compound & case & functional & remark & harmonic wavenumber [cm-1] \\
\hline
α-cristobalite SiO$_2$(101) surface with 4.9 single silanol groups per nm² & band of the O-C stretch of CH3 bonded to O (the 2nd highest in wavenumber of 3 such; one mode per cell) at the reacting site before the step O-Hf(OMe)3* → O-HfH(OMe)2* + H2C=O (earlier: Hf(OMe)4 monomer binds at O-H and loses OMe as MeOH), 1.6 nm² cell & PBEsol & such values missed their lab check in r2SCAN+rVV10 & 1104 \\